Calculated properties

Crystal	Space group	Case	Functional	Remark	Result
1T-PtSe2	P-3m1	Bi substituting for Pt, 1 in 9	HSE06+D3(BJ)	doubtful: it includes the strain energy of another functional's geometry	energy of substitution 1.92 eV
trigonal Cd₄Mg₂S₃Se₃	P3m1	point defect Br_Se (next to 4 Cd), 1-in-12 replacement	DFT (PBEsol)	-	theoretical largest energy gap near the Fermi level 0.828 eV; theoretical occupied-unoccupied gap 0.000 eV
orthorhombic BaPtZn₃	Cmc2₁	(110) facet, thickness t = 8.1 Å	DFT (r2SCAN)	-	E_vac − EF 2.37 eV
trigonal CuF₆MgNa	P312	neutral point defect Hᵢ, simulation box of 27 atoms	hybrid DFT (HSE06)	-	theoretical largest energy gap near the Fermi level 3.325 eV; theoretical occupied-unoccupied gap 0.102 eV; net spin magnetisation per cell 5 μ_B; maximum local spin moment 1.299 μ_B
tetragonal CuMoTi₆	I4/mmm	(100) facet, thickness t = 6.4 Å	DFT (r2SCAN)	-	average nearest-neighbour interatomic distance 2.619 Å; separation of the film's two opposite outermost atomic planes 4.214 Å; minimum interatomic distance 2.556 Å
Hg2SSe	I-42d	neutral S vacancy, 32-atom cell, from the pure elements	r2SCAN+D4	-	formation energy E_f 2.04 eV
orthorhombic GeSi₁₀Sn	Pmm2	point defect As_Si (site 7 of 10), 1-in-20 replacement	DFT (r2SCAN)	-	a-axis lattice constant 3.926 Å; b 3.944 Å; c 16.64 Å; mean dopant–neighbour distance over the 4 closest atoms 2.447 Å; relative variation of the volume per atom 0.292 %
cubic HfMgZn₂	Fm-3m	(110) facet, thickness t = 6.9 Å	DFT (PBEsol)	-	surface energy per unit area 1.43 J/m^2
rhombohedral CrCuTe₈Ti₃	R3m	-	DFT (r2SCAN)	-	average volume per atom 27.0 Å³/atom
Se₄Sn₃	-	point defect Ga_Sn (site 1 of 2) in a sheet, 1-in-12 replacement	hybrid DFT (HSE06)	doubtful: it includes the strain energy of another functional's geometry	energy of substitution -0.85 eV
1T-NbSe₂	P-3m1	-	GFN1-xTB (tight binding)	-	density of electronic states g(E) within roughly 0.4 eV on either side of the Fermi level 1.036 states/eV per atom
tetragonal ordered In₀.₆Al₀.₄Sb	I-4m2	-	hybrid DFT (HSE06)	-	average volume per atom 32.7 Å³/atom
trigonal ordered NdAlSi₀.₅Ge₁.₅	P3m1	-	DFT (PBEsol)	-	theoretical band gap 0.00 eV
CePtIn	P-62m	-	DFT (PBEsol)	doubtful: the average over energy may be far from the value at the Fermi level itself, and can even change the other way	density of electronic states g(E) within roughly 0.4 eV on either side of the Fermi level 3.423 states/eV per atom
orthorhombic MoSTe	Pnma	point defect N_S, 1-in-8 replacement	HSE06+D3(BJ)	doubtful	net spin magnetisation per cell 0.000 μ_B; maximum local spin moment 0.000 μ_B
tetragonal GeS₃Sc₄	I4/mmm	(100) facet, thickness t = 7.8 Å	DFT (PBEsol)	-	surface energy per unit area 0.71 J/m^2
trigonal Ba₃Hf₂O₉V	P-3m1	neutral point defect Hfᵢ, simulation box of 30 atoms	hybrid DFT (HSE06)	doubtful	density of electronic states g(E) within roughly 0.4 eV on either side of the Fermi level 0.024 states/eV per atom
tetragonal Al₃CuP₂Se₂	P-4m2	point defect S_P, 1-in-8 replacement	hybrid DFT (HSE06)	doubtful: it includes the strain energy of another functional's geometry	energy of substitution 0.83 eV
Co7Ag5Cu2	P3m1	Ni substituting for Co (site 1 of 7), 14.3% Ni	DFT (r2SCAN)	-	a-axis lattice constant 2.670 Å; c 30.30 Å; mean dopant–neighbour distance over the 12 closest atoms 2.633 Å; relative variation of the volume per atom 0.003 %
MgPPd₃	-	(010)-cut slab, roughly 8 angstroms thick, using the ordered phase's crystallographic axes	HISS+SOC	-	density of electronic states g(E) within roughly 0.2 eV on either side of the Fermi level 0.360 states/eV per atom
Sr6InAl	I4/mmm	(100) surface, 8.6 Å film	hybrid DFT (HSE06)	doubtful: it includes the strain energy of another functional's geometry	surface energy per unit area 0.43 J/m^2
LaTlI	-	sheet	DFT (r2SCAN)	-	a-axis lattice constant 4.738 Å; vertical height h between the lowest and highest atoms 8.298 Å
monoclinic Cu₃Pd₄Sn₂	C2/m	(001) facet, thickness t = 15.9 Å	r2SCAN+SOC	doubtful: it includes the strain energy of another functional's geometry	surface energy per unit area 1.55 J/m^2
trigonal Al₂Cu₈NiRu	P3m1	point defect Pt_Ni, 1-in-4 replacement	DFT (PBEsol)	-	density of electronic states g(E) within roughly 0.4 eV on either side of the Fermi level 0.536 states/eV per atom